DFT results

According to r2SCAN meta-GGA, Sr₂ScPd₃Sn₄ [P4̄m2] has a modulus of rigidity (G) of 21.5 GPa, an elastic modulus of 58.6 GPa, a ν of 0.36, a calculated density of 6.92 g/cm3, a hydrostatic bulk modulus of 70.7 GPa and a universal anisotropy index (5G_V/G_R + K_V/K_R − 6) of 0.32.
At the r2SCAN meta-GGA level, YRuB₂ [Pnma] shows an ω_p of 2.07 eV, a r.m.s. Fermi speed of 1.77 ×10⁵ m/s, a ρλ of 22.4 ×10⁻¹⁶ Ω m², a minimum plasma frequency of 2.02 eV, a highest plasma frequency ω_p in any direction of 2.18 eV and a resistivity–mean free path product along the best axis of 20.2 ×10⁻¹⁶ Ω m².